DFT results

## lithium niobite (LiNbO2), pressure: 16 GPa
HSE06@PBE results
theoretical smallest direct gap: 2.537 eV